Task: estimate the r²SCAN+rVV10//rev-vdW-DF2 result for the reaction H2O* → OH* + H* on Mo(321) precovered with 2.7 CH2CHCH2 per nm² (1.11 nm² cell) (remark: the same calculation in rev-vdW-DF2 missed its lab check on clean surfaces' barriers; any barrier to entering the layer is left out).
Answer: ETS − E(gas-phase reactant) -0.40 eV

Q: What does r²SCAN+rVV10//rev-vdW-DF2 give for the reaction Ru(CH2CHCH2)2(cod)* → Ru(cyclo[CCH2CH2CHCHCH2CH2CH])(CH2CHCH2)2* + H* on Ru(0001) precovered with 7.5 CO per nm² (1.59 nm² cell, cod: 1,5-cyclooctadiene) (remark: the same calculation in rev-vdW-DF2 missed its lab check on clean surfaces' barriers; the barrier may be too high, as the path starts above the reactants' lowest state; any barrier to entering the layer is left out)?
A: The ETS − E(gas-phase reactant) is -0.43 eV.